Simulation summary

With PBEsol (partly with r2SCAN force constants) + T-matrix and Boltzmann transport, we obtain for Sr_{Si} in 4H-SiC (P63mc) (4H polytype, quasicubic silicon site, -2 charge state, defect density 1 × 10²⁰ cm⁻³, without phonon-electron scattering, orientational average) (remark: the same calculation in r2SCAN missed its lab check on dopants that give free carriers; the defect's scattering is probably a little low; may not be converged in the phonon mesh; from a small supercell, whose images affect the defect strongly) a reduction of the lattice thermal conductivity at 300 K of 68 % and an added thermal resistivity at 300 K of 5.1 m K/kW.